Crystal; Symmetry; Case; Functional; Result
Ca2PdNiZn; Imm2; P = 5 GPa; HSE12; volume 19.2 Å³ per atom
SrPdF6; Fm-3m; +3% isotropic strain within the (001) plane; HSEsol; lowest optical phonon at the zone centre (negative if imaginary) 34.19 cm⁻¹